First-principles data

- EtSH adsorbed on bare Si(111), with adatoms and rest atoms (2×2), coverage 0.65 per nm², reacted: split into C2H5S (on Si) and H (on Si), 1 S-H bond opened: r2SCAN+rVV10 (remark: this method missed its lab check; other products may be lower) reactive adsorption energy E_ads vs. gas-phase adsorbate (more negative = stronger binding) -2.50 eV
- amorphous Al2O3 on β-Ga2O3(-201), O atom (bonded to 2 Al at 1.76 to 1.78 Å and 1 Ga at 2.22 Å; 4.6 Å from the defect's centre; 1.0 Å into the amorphous Al2O3 from the interface) at an O vacancy (charge 0; 0.8 Å into the β-Ga2O3 from the interface) in a stack: PBEsol ΔSCF on HSE06 geometries (remark: atoms' shifts narrowly missed their lab check; one small model of the interface; the glass has partly ordered; includes this model's interface dipole) total O 1s core-level shift referenced to the mean line of defect-free β-Ga2O3 -0.18 eV, initial-state part of the O 1s shift (relative to the mean line inside the β-Ga2O3 without the defect) -0.73 eV, final-state (screening) part of the O 1s shift (relative to the mean line inside the β-Ga2O3 without the defect) 0.55 eV
- the reaction HCOOH* → HCO* + OH* on Rh(111) precovered with 1.9 (MeCp) per nm², 1.57 nm² cell: optB88-vdW//rev-vdW-DF2 (remark: the same calculation in rev-vdW-DF2 missed its lab check on clean surfaces' barriers; the clean surface's cell may differ in width) ΔE_TS relative to the clean surface (gas-phase reference for both) -0.10 eV
- Ta2N (P-3m1), free-standing 1.78 nm thick (10-10) film, 20 atomic layers, both faces Ta-terminated and cut 0.89 Å above the next Ta layer: DFT-r2SCAN (remark: magnetic here, unlike the bulk, perhaps spuriously; functionals differ widely on its moments) maximum atomic magnetic moment 0.22 μB, lowest site magnetic moment (largest moment taken as positive) -0.22 μB, net total of the atom-resolved magnetic moments (20-atom cell) 0.00 μB
- NiF2(110), reaction Ni* + F* + HBr(g) → NiBr* + HF(g) at a top Ni atom (originally bonded to 5 F), A = 1.20 nm² per surface cell: r2SCAN+rVV10 (remark: not checked against measurements; a state may be metastable) reaction energy of the ligand's uptake 0.01 eV
- amorphous Ga-Zn oxide (Ga:Zn = 1:2), H atom (neighbours Zn at 1.61 Å (which has 3 O), Zn at 1.68 Å (3 O); nearest O at 2.59 and 2.74 Å) at interstitial H (charge -1; as H on metal; nearest metals Zn at 1.6 Å, Zn at 1.7 Å, Zn at 2.9 Å, Zn at 3.1 Å and Ga at 3.2 Å): HSE06 on r2SCAN geometries (remark: such values missed their lab check, which had only other elements; a learned potential made the glass; usually not the lowest form at this charge) C_Q(²H) 0.069 MHz, EFG asymmetry parameter η 0.50
- Al(CH3CH(CH2)CH3)_ads + H_ads → Al_ads + CH3CH(CH3)CH3_ads on a RuAl(110) slab with a mixed Al/Ru top layer: r2SCAN+rVV10//rev-vdW-DF2 (remark: the same calculation in rev-vdW-DF2 missed its lab check; the slab's lower magnetic state isn't used) activation barrier with respect to the separately adsorbed reactants 1.85 eV
- C (Fd-3m), O on C's site, net spin 1 μB at charge -1 and 0 μB at charge -2: DFT-HSE06 mass-weighted displacement ΔQ between charge states -1 and -2 0.47 amu^½ Å, largest atomic displacement between the -1 and -2 charge states 0.10 Å